InGaZnO₄ in the amorphous phase, Ga atom (bonded to 5 O at 1.86 to 2.17 Å), sample 8, generated by quenching, no defect introduced
functional: r2SCAN with semicore states
remark: such values missed their lab check; a learned potential made the glass
⁷¹Ga quadrupole coupling constant (C_Q): -23.4 MHz